DFT results

At the PBEsol level, Hg substituting for In in Cu3In (space group P63/mmc) (1 in 6) shows an electronic density of states near the Fermi level (within about 0.4 eV) of 0.318 states/eV per atom.